Al(CH3CH(CH2)CH3)(Me-amd) adsorbed on Al-terminated NiAl(100), Me-amd: N,N'-dimethylacetamidinate; rev-vdW-DF2; longest C-N bond length in the adsorbate: 1.54 Å